First-principles data

Calculations on atomic Cl_ads on the (111) face of aluminum (Fm-3m) (Cl adsorption midway between close-packed steps (type B, triangular microfacet), 2-fold coordinated by terrace Al, Cl–Cl spacing 8.5 Å in the step direction, unreconstructed vicinal (332) with 13.1 Å terraces) with RPBE on rescaled PBEsol geometries (remark: not checked against measurements) yield a ΔE vs. lowest-energy terrace site of 0.22 eV.